Calculated properties

[PBEsol on r²SCAN+rVV10 geometries] La-on-Hf substitutional defect at a head-to-tail 90° domain wall parallel to (011) in polar o-phase (Pca21) HfO2, a twin that exchanges b and c, by the operation (a,c,b), charge -1, defect at (0.5, 0.5, 0) of the non-polar parent's cell, one defect per 74 Å² of wall (remark: not checked against measurements; the two domains differ here, though by symmetry they shouldn't; the periodic cell distorts the wall's potential step; the wall slides freely from some places; uncorrected for its images' field, which can attract the wall): binding energy to the wall (positive if they attract) = 0.378 eV
[HSE06 on r²SCAN+rVV10 geometries] Al in place of Hf at the 180° domain wall on (010) in polar orthorhombic (Pca21) Hf0.5Zr0.5O2, with the tetragonal pattern kept and the polar layers in register, cations ordered in planes that alternate along c, at +1% biaxial strain across the polar axis, charge -1, defect at (0, 0, 0) of the non-polar parent's cell, one defect per 53 Å² of wall (remark: not checked against measurements; the wall slides freely from some places; the wall is held partway through a step, so it depends on the defects' spacing; uncorrected for its images' field, which can attract the wall): binding energy to the wall (positive if they attract) = 0.402 eV
[PBEsol on r²SCAN+rVV10 geometries] vacant Al site at the (10-10)-oriented 180° domain wall in w-AlN, the zigzag inversion boundary IDB*, charge -3, one defect per 185 Å² of wall (remark: not checked against measurements; uncorrected for its images' field, which can attract the wall): binding energy to the wall (positive if they attract) = 0.686 eV, size of its energy difference between the two domains = 0.000 eV
[r²SCAN+rVV10] V_O at the 180° (100) domain wall in orthorhombic Pca2_1 Hf0.5Zr0.5O2, with the tetragonal pattern reversed and the polar layers in register, cations ordered in planes that alternate along c, charge 0, defect at (0.25, 0.75, 0.25) of the non-polar parent's cell, 3-fold O site, one defect per 51 Å² of wall (remark: not checked against measurements; the two domains differ here, though by symmetry they shouldn't; the wall doesn't stay at some places; the wall slides freely from some places): binding energy to the wall (positive if they attract) = 0.257 eV
[LDA on r²SCAN+rVV10 geometries] paired La_Zr and V_O at the 180° DW on (100) in o-ZrO2 (Pca2_1), with the tetragonal pattern reversed and the polar layers in register, charge +1, defect at (0, 0, 0) and (0.25, -0.25, 0.25) of the non-polar parent's cell, 3-fold O site, one defect per 51 Å² of wall (remark: not checked against measurements; the wall slides freely from some places; uncorrected for its images' field, which can attract the wall): binding energy to the wall (positive if they attract) = 1.277 eV
[r²SCAN on r²SCAN+rVV10 geometries] N_O at the 180° (100) domain wall in tetragonal PbTiO3, with a and b clamped to SrTiO3, charge -1, defect at (0.5, 0.5, 0) of the non-polar parent's cell, one defect per 65 Å² of wall (remark: not checked against measurements; uncorrected for its images' field, which can attract the wall): binding energy to the wall (positive if they attract) = 0.152 eV, size of its energy difference between the two domains = 0.001 eV
[r²SCAN+rVV10] 180° domain wall on (010) in ferroelectric orthorhombic Pca2_1 ZrO2 with Hf substituted for Zr at the wall, with the tetragonal pattern kept and the polar layers in register, charge 0, defect at (0, 0, 0) of the non-polar parent's cell, one defect per 54 Å² of wall (remark: not checked against measurements): binding energy to the wall (positive if they attract) = 0.003 eV, size of its energy difference between the two domains = 0.000 eV
[r²SCAN+rVV10] As_N at the 180° domain wall parallel to (21-30) in hexagonal wurtzite GaN, an IDB* with a kink every 2½ cells, whose step moves those kinks, charge 0, one defect per 87 Å² of wall (remark: not checked against measurements): binding energy to the wall (positive if they attract) = 0.043 eV, size of its energy difference between the two domains = 0.000 eV